| compound | space group | system | method | remark | result | lab value |
|---|---|---|---|---|---|---|
| A15 trichromium silicide | - | germanium at the silicon position, 1 in 8 | PBEsol | - | substitutional energy 0.91 eV | - |
| body-centered tetragonal zinc(II) oxide | - | - | PBEsol+D3(BJ) | - | calculated minimum direct band gap 0.997 eV | ZnO (P63mc): band gap = 3.37 eV (300 K) |
| nickel monosilicide(010) surface | Pmmn, #59 | 9.9 Å film | PBE | - | WF 4.89 eV | NiSi (Pnma): work function = 4.82 eV |
| Cd$_3$Se$_2$Te | P3m1, #156 | antimony at the selenium position (site 1 of 4), 8.33% Sb | PBEsol | doubtful: the moment doesn't fit the electron count, so bands are partly filled on this k-mesh | total magnetic moment per cell 0.530 Bohr magnetons; maximum atom-resolved spin moment 0.069 Bohr magnetons | - |